hybrid DFT (HSE06) gives a Zn(Si)-As(Si) pair in Si (charge +1, spin 1, about C3v symmetry, nucleus: Si with 4 Si at 2.35 to 2.36 Å, 7.7 Å from the atom with the most spin, mean of 6 alike) (remark: the ground state is unsure; probably depends on the cell's size; the isotropic part lacks core polarization) an isotropic ²⁹Si hyperfine coupling a of -1.22 MHz and an axial ²⁹Si hyperfine coupling b (A∥ = a + 2b) of -1.14 MHz.
r2SCAN on HSE06 geometries gives an O(i)-F(C) pair in 4H-SiC (4H polytype, charge 0, spin 1/2, on the quasi-cubic site of C, about Cs symmetry, nucleus: Si with 4 C at 1.87 to 1.90 Å, 3.06 Å from the atom with the most spin) (remark: probably depends on the cell's size; the isotropic part lacks core polarization) an isotropic ²⁹Si hyperfine coupling a of -27.2 MHz and an axial ²⁹Si hyperfine coupling b (A∥ = a + 2b) of -2.15 MHz.